Calculated properties

Crystal, Symmetry, Case, Theory, Result
Fe₃ZrHf₂, P4/mmm, -, r2SCAN, Fermi-level DOS including spin-orbit effects 0.32 per eV per atom; binding energy per atom relative to free atoms (SOC included) 5.34 eV/atom
BaTeO4, Pbcn, -, r2SCAN shifted to the HSE06 gap, "n (E ∥ a, λ = 589 nm) 1.79; refractive index at 589 nm for light polarized along b 1.82; refractive index along the c axis at 589 nm 1.80"
K₂TeI₄Cl₂, C2/m, -, r2SCAN+rVV10, "density-of-states mass of conduction electrons 0.47 m_e; conduction-band effective DOS at room temperature 8e+18 cm⁻³; E_CB2 − E_CB1 0.89 eV; hole mass 1.2 m_e; m*_DOS,h 3.5 m_e; valence band effective density of states Nv at room temperature 1.6e+20 cm⁻³"
Al₂YLa, Amm2, -, r2SCAN, wavelength of the reflectance dip 580 nm; reflectivity at the dip wavelength 48 %
Ag2HgO2, P43212, -, r2SCAN, mh (∥ ab) 5.5 m_e; hole effective mass along [001] 1.5 m_e
MnMgKCl₆, C2/c, -, HSE06, largest magnitude of the magnetisation integrated over one Mn-centred atomic sphere 3.75 Bohr magnetons
Al₃PtY₃Si₂, P6̄2m, -, r2SCAN, bulk modulus B 104 GPa
Sn₂IrZr₆, P6̄2m, 119Sn Mössbauer spectroscopy, r2SCAN, Sn IS vs. CaSnO₃ or SnO₂ 1.71 mm/s; quadrupole splitting ΔEQ of Sn -1.22 mm/s; Vzz at the Sn nucleus 14.7 ×10²¹ V/m²; tin electric field gradient (EFG) asymmetry parameter 0.00
C₁₀H₈N₄O₆V, P2₁, -, r2SCAN+rVV10 shifted to the HSE06 gap, static refractive index n(0) 1.78; clamped-ion dielectric permittivity ε(∞) 3.16; real refractive index (589 nm) 1.83; zero-frequency electronic birefringence Δn(0) 0.171; Δn at 589 nm 0.189; Abbe value 16
HfRu₂Sb, P4/mmm, -, r2SCAN, mean atoms-in-molecules (AIM) basin volume for Ru 18.0 Å^3; mean atoms-in-molecules (AIM) basin volume for Hf 12.4 Å^3; mean atoms-in-molecules (AIM) basin volume for Sb 18.1 Å^3
C₄H₁₄CdCl₄N₂, P2₁/c, -, r2SCAN+rVV10, elastic modulus c46 -2.7 GPa
WV₂P₃, Pmc2₁, -, r2SCAN, V 3d PDOS per atom integrated over occupied states 4.1; centroid of the occupied V 3d PDOS (EF = 0) -2.24 eV; W 5d PDOS per atom integrated over occupied states 5.2; centroid of the occupied W 5d PDOS (EF = 0) -3.68 eV; P 3p PDOS per atom integrated over occupied states 3.6; centroid of the occupied P 3p PDOS (EF = 0) -4.61 eV
BaPdInSn, R3m, -, r2SCAN, G-modulus 21.1 GPa; Young's modulus 55.5 GPa; Poisson ratio 0.31; density 6.71 g/cc; K 48.3 GPa; universal anisotropy index (5G_V/GR + KV/KR − 6) 0.26
Fe₂BaP₂, I4/mmm, -, r2SCAN, Vzz at the Ba nucleus -8.45 ×10²¹ V/m²; barium electric field gradient (EFG) asymmetry parameter 0.07; size of the Ba NMR quadrupolar coupling CQ 48.2 MHz; max. NQR freq. (Ba) 24.1 MHz; Vzz at the Fe nucleus 2.45 ×10²¹ V/m²; iron electric field gradient (EFG) asymmetry parameter 0.79
Sc8As3NS3, R-3m, -, r2SCAN, wavelength of the reflectance dip 670 nm; reflectivity at the dip wavelength 27 %
Sr(OH)Br·4H₂O, P1̄, -, r2SCAN+rVV10, size of the Br NMR quadrupolar coupling CQ 22.2 MHz; max. NQR freq. (Br) 11.4 MHz
Sc6RhAl5, Cmmm, -, r2SCAN, nearest-neighbour bond length d(Sc–Rh) 2.83 Å; nearest-neighbour bond length d(Sc–Al) 2.87 Å
Au₇Cu₅, C2/m, -, r2SCAN, plasma frequency 7.22 eV; rms electron group velocity at EF 10.6 ×10⁵ m/s; λ × ρ0 10.3 ×10⁻¹⁶ Ω m²; plasma frequency along the direction where it is lowest 7.00 eV; highest plasma frequency ωp in any direction 7.38 eV; best-axis ρλ 9.43 ×10⁻¹⁶ Ω m²
C21H48N3NaZn, P1, -, r2SCAN+rVV10 shifted to the HSE06 gap, "principal refractive index at 589 nm (40° from a) 1.60; principal refractive index at 589 nm (51° from a) 1.61; n (λ = 589 nm, E at 50° to c) 1.65"
Sn₂Ir₂Ca, P4/nmm, -, HSE06, calculated energy band gap 0.00 eV
UCuKTe₃, Cmcm, -, r2SCAN+rVV10, mean atoms-in-molecules (AIM) basin volume for K 21.9 Å^3; mean atoms-in-molecules (AIM) basin volume for Cu 16.3 Å^3; mean atoms-in-molecules (AIM) basin volume for U 22.2 Å^3; mean atoms-in-molecules (AIM) basin volume for Te 42.8 Å^3
RbK2Al3F12, R-3m, -, r2SCAN, V/N 14.2 A^3/atom
Al₂Pt₃PdY₂, P3m1, -, r2SCAN, V/N 18.7 A^3/atom
La₆Ge₂NS, P2₁/c, -, r2SCAN+rVV10, mean net atomic charge of La from Bader analysis 1.20 e; mean net atomic charge of Ge from Bader analysis -1.95 e; mean net atomic charge of N from Bader analysis -1.83 e; mean net atomic charge of S from Bader analysis -1.49 e